{"formula": "orthorhombic BiCoMnO5", "sg": "#55", "xc": "r2SCAN+U", "shear modulus μ [GPa]": 70, "modulus of elasticity in tension [GPa]": 182}
{"formula": "rhombohedral SrLa2Si2S2", "sg": "#166", "xc": "r²SCAN", "shear modulus μ [GPa]": 38, "modulus of elasticity in tension [GPa]": 97}
{"formula": "Al2WSi2O3N4", "sg": "P3m1", "xc": "r²SCAN", "shear modulus μ [GPa]": 63, "modulus of elasticity in tension [GPa]": 157}
{"formula": "trigonal Cu2AuVSe4", "sg": "#164", "xc": "r²SCAN", "shear modulus μ [GPa]": 17, "modulus of elasticity in tension [GPa]": 47}